First-principles data

GePb$_{2}$Pd$_{9}$ [P$\bar{3}$m1, no. 164] by r2SCAN meta-GGA → E$_{form}$ -0.31 eV/atom